DFT results

AgCu2Ga2 in P4/mbm / hybrid DFT (HSE06) / density of states within about 0.4 eV of the Fermi level 0.167 states/eV per atom
eta-Ti3N2 / DFT (r2SCAN) / density of states within about 0.4 eV of the Fermi level 0.470 states/eV per atom
orthorhombic Ca6AgGa5 in Cmmm, neutral Ca self-interstitial, 36-atom cell / hybrid DFT (HSE06) / density of states within about 0.4 eV of the Fermi level 0.401 states/eV per atom
orthorhombic EuPt2Si2 in Fmmm, neutral antisite Si on the Pt sublattice, 30-atom cell / HISS / density of states within about 0.4 eV of the Fermi level 0.338 states/eV per atom / net spin moment of the cell 0.001 μB / largest spin moment on one atom 6.923 μB
hexagonal Pd6AlSn2 in P-62m, Zn on the Sn site, 25% Zn / MS-B86bl / density of states within about 0.4 eV of the Fermi level 0.381 states/eV per atom
trigonal TiTa3Co7Cu in P3m1, neutral antisite Co on the Ta sublattice (next to 12 Co, 3 Ta and 1 Ti), 36-atom cell / DFT (r2SCAN) (remark: doubtful) / density of states within about 0.4 eV of the Fermi level 0.989 states/eV per atom / spin polarisation near the Fermi level -13.74 % / net spin moment of the cell 31.18 μB / largest spin moment on one atom 1.692 μB
tetragonal Sc2CuGa2 in P4/mbm, neutral Sc vacancy, 30-atom cell / DFT (r2SCAN) / density of states within about 0.4 eV of the Fermi level 0.653 states/eV per atom
tetragonal V3B2 in P4/mbm, Br on the B site, 1 in 12 / r2SCAN+SOC / density of states within about 0.4 eV of the Fermi level 0.368 states/eV per atom